Calculated properties

1. non-polar Pbcn phase of HfO2 with 6.25% of the cations replaced by Ce, film constrained in plane to the (001) net of the polar phase, biaxially strained by 0%, own lowest-energy orientation, alloy modeled by one Hf30Ce2O64 SQS: DFT (PBEsol) (remark: not checked against measurements) minimum pseudocubic lattice parameter 5.045 Å, intermediate pseudocubic lattice parameter 5.247 Å, max(apc, bpc, cpc) 5.620 Å